First-principles data

Compound	Symmetry	System	Theory	Remark	Density of states within about 0.4 eV of the Fermi level [states/eV per atom]
tetragonal lithium silver tin antimonide (LiAgSnSb₂)	P4̄m2	-	LDA	-	0.224
trigonal HfOTe	P3m1	substitutional N on the O site, 25% N substitution	PBEsol	-	0.146
hexagonal zirconium trichloride	P6₃/mcm	substitutional S on the Cl site, on 1 of 18 sublattice sites	rev-vdW-DF2	doubtful	0.183
orthorhombic hafnium niobium nitride (Hf₂NbN₃)	Immm	neutral H in an interstitial position, 30-atom simulation cell	PBEsol	-	0.293